Calculated properties

| Crystal | Space group | Method | Result |
|---|---|---|---|
| HgO | P3221 | rVV10 | calculated minimum direct band gap 1.029 eV |
| Al2SSe | Pmn21 | PBEsol | bulk elastic modulus 31 GPa |